DFT results

crystal & symmetry & system & method & remark & result \\
\hline
cubic CoRu₇ & Fm3̄m, No. 225 & - & DFT (PBEsol) & - & density of states within about 0.2 eV of the Fermi level 0.987 states/eV per atom; shear modulus (Hill average) 213.9 GPa; Young's modulus (Hill average) 528.7 GPa; elastic constant C11 538.1 GPa; elastic constant C12 230.9 GPa; elastic constant C44 267.1 GPa \\
Cu3O & P-31m & - & vdW-DF-C09 & - & density of states within about 0.2 eV of the Fermi level 0.231 states/eV per atom \\
TaInS2 & P-6m2 & +2.4% uniaxial strain along [0001] & TM & - & density of states within about 0.2 eV of the Fermi level 0.359 states/eV per atom; mean Fermi velocity 5.251 10⁵ m/s; uniaxial stress, positive in tension 3.066 GPa \\
tetragonal Pd₂MgCu₃ & P4/mmm, No. 123 & - & DFT (r2SCAN) & - & density of states within about 0.2 eV of the Fermi level 0.309 states/eV per atom \\
tetragonal HfAl₂Mn₃ & P4/mmm, No. 123 & - & rMS-RPBEl & - & density of states within about 0.2 eV of the Fermi level 0.680 states/eV per atom; spin polarisation near the Fermi level -29.11 %; largest spin moment on one atom 3.142 μB \\
hexagonal TaPtSi & P6₃mc, No. 186 & - & SCAN+rVV10 & - & density of states within about 0.2 eV of the Fermi level 0.583 states/eV per atom \\
Pt5Cd & P4/mmm & - & TPSS & - & density of states within about 0.2 eV of the Fermi level 1.265 states/eV per atom \\
tetragonal AuO & P4₂/mmc, No. 131 & - & rSCAN & - & density of states within about 0.2 eV of the Fermi level 0.348 states/eV per atom; mean Fermi velocity 4.381 10⁵ m/s \\
rhombohedral Mo₂CGe & R3m, No. 160 & using the V₂CGe cell parameters & MS-B86bl & - & density of states within about 0.2 eV of the Fermi level 0.518 states/eV per atom; mean Fermi velocity 5.184 10⁵ m/s \\
orthorhombic Al₄N₃As & Pmm2, No. 25 & - & HSEsol & - & density of states within about 0.2 eV of the Fermi level 0.086 states/eV per atom \\
orthorhombic RuPdAlGa & Pmmm, No. 47 & using the RuPdZnGa cell parameters & DFT-LDA & - & density of states within about 0.2 eV of the Fermi level 0.312 states/eV per atom; mean Fermi velocity 5.312 10⁵ m/s \\
tetragonal YRu₂GeSi & I4mm, No. 107 & +3% biaxial strain parallel to (001), zero out-of-plane strain & hybrid DFT (HSE06) & doubtful: the average over energy may be far from the value at the Fermi level itself, and can even change the other way & density of states within about 0.2 eV of the Fermi level 0.354 states/eV per atom \\
tetragonal Hf₂ZnCd & P4/mmm, No. 123 & using the Hf₂ZnIn cell parameters & optB88-vdW & - & density of states within about 0.2 eV of the Fermi level 0.969 states/eV per atom; mean Fermi velocity 3.827 10⁵ m/s \\
tetragonal Pd₃Pt & I4/mmm, No. 139 & using the Rh₃Pt cell parameters & DFT-LDA & - & density of states within about 0.2 eV of the Fermi level 1.837 states/eV per atom; mean Fermi velocity 2.998 10⁵ m/s \\
MnP-type NiSi & Pnma, No. 62 & +2% biaxial strain parallel to (100), zero out-of-plane strain & rSCAN & doubtful & density of states within about 0.2 eV of the Fermi level 0.255 states/eV per atom \\
hexagonal LuCuSn & P6₃mc, No. 186 & - & DFT (PBEsol) & - & density of states within about 0.2 eV of the Fermi level 0.154 states/eV per atom; Drude plasma energy (mean over directions) 2.543 eV; Drude plasma energy (in the basal plane) 2.885 eV; Drude plasma energy (along c) 1.661 eV; resistivity times mean free path, ρλ (mean over directions) 48.12 10⁻¹⁶ Ω m²; resistivity times mean free path, ρλ (in the basal plane) 38.52 10⁻¹⁶ Ω m² \\
β-MoGe₂ & I4/mmm, No. 139 & - & BEEF-vdW & - & density of states within about 0.2 eV of the Fermi level 0.248 states/eV per atom; mean Fermi velocity 3.786 10⁵ m/s \\
Mg2LaInSi & I4mm & - & SCAN & - & density of states within about 0.2 eV of the Fermi level 0.552 states/eV per atom \\
TaPt2Al & P4/mmm & - & DFT (r2SCAN) & - & density of states within about 0.2 eV of the Fermi level 0.609 states/eV per atom; mean Fermi velocity 4.846 10⁵ m/s \\
orthorhombic TiRu₂RhAl₂ & Cmmm, No. 65 & uniaxial strain ∥ [010]: +1.2% & hybrid DFT (HSE06) & - & density of states within about 0.2 eV of the Fermi level 0.240 states/eV per atom; energy relative to the unstrained cell 1.820 meV/atom; uniaxial stress, positive in tension 3.660 GPa \\
trigonal LaTiPt₂Ge₂ & P3̄m1, No. 164 & using the LaScPt₂Ge₂ cell parameters & rev-vdW-DF2 & - & density of states within about 0.2 eV of the Fermi level 0.715 states/eV per atom \\
trigonal Ni₂AuSn₂ & P3m1, No. 156 & at p = 12 GPa & hybrid DFT (HSE06) & - & density of states within about 0.2 eV of the Fermi level 0.273 states/eV per atom \\
rhombohedral Ga₂B₂N₃Sb & R3m, No. 160 & - & hybrid DFT (HSE06) & - & density of states within about 0.2 eV of the Fermi level 0.087 states/eV per atom \\
tetragonal YAgAu₂ & I4/mmm, No. 139 & - & r2SCAN+SOC & - & density of states within about 0.2 eV of the Fermi level 0.443 states/eV per atom; mean Fermi velocity 7.536 10⁵ m/s \\
PdNiSi & P4/nmm & - & r2SCAN+rVV10 & - & density of states within about 0.2 eV of the Fermi level 0.130 states/eV per atom \\
cubic NbMn₄In & F4̄3m, No. 216 & - & DFT (PBEsol) & - & density of states within about 0.2 eV of the Fermi level 1.100 states/eV per atom; spin polarisation near the Fermi level 40.81 %; shear modulus (Hill average) 84.76 GPa; Young's modulus (Hill average) 225.3 GPa; elastic constant C11 327.8 GPa; elastic constant C12 165.9 GPa \\
hexagonal ZnAg₆Al & P6̄m2, No. 187 & using the MgAg₆Al cell parameters & HISS & - & density of states within about 0.2 eV of the Fermi level 0.259 states/eV per atom \\
MoP & Cmcm & - & DFT (PBEsol) & - & density of states within about 0.2 eV of the Fermi level 0.614 states/eV per atom; mean Fermi velocity 5.097 10⁵ m/s \\
VIrCo & P63/mmc & -0.75% biaxial strain in the (0001) plane & DFT (PBEsol) & - & density of states within about 0.2 eV of the Fermi level 0.718 states/eV per atom; energy relative to the unstrained cell 2.956 meV/atom; mean in-plane stress, positive in tension -5.208 GPa \\
orthorhombic Sc₃Ru₂Pt & Cmmm, No. 65 & using the Sc₃Ru₂Ni cell parameters & DFT (r2SCAN) & - & density of states within about 0.2 eV of the Fermi level 0.398 states/eV per atom; Drude plasma energy (mean over directions) 5.663 eV; resistivity times mean free path, ρλ (mean over directions) 11.41 10⁻¹⁶ Ω m² \\
orthorhombic Zr₃NiO & Cmcm, No. 63 & - & optB88-vdW & - & density of states within about 0.2 eV of the Fermi level 0.697 states/eV per atom \\
tetragonal Sc₃HfZn₄ & P4/mmm, No. 123 & - & hybrid DFT (HSE06) & - & density of states within about 0.2 eV of the Fermi level 0.551 states/eV per atom \\